Simulation summary

According to r²SCAN with HSE06 band edges, Pb/AlAs (110) (remark: this method failed a lab check: a barrier's change between two contacts on one III–V crystal; this method failed a lab check: a barrier's change between two nitrides or other such compounds on Si or Ge) has an n-type Schottky barrier height of 1.06 eV and a p-type Schottky barrier height of 0.93 eV.